Computed values

Calculations on Ruddlesden-Popper Sr₂MnO₄ with r2SCAN+U yield an energy separation to the next valence band of the same spin of 0.01 eV.

Calculations on PuO(OH) in P21/m with r2SCAN meta-GGA yield an energy separation to the next valence band of the same spin of 0.07 eV.

With r2SCAN meta-GGA, we obtain for Fr₃Am(PO₄)₂ in P3̄m1 an energy separation to the next valence band of the same spin of 0.00 eV.

With r2SCAN meta-GGA, we obtain for GdCu₂O₄ in C2/c an energy separation to the next valence band of the same spin of 0.80 eV.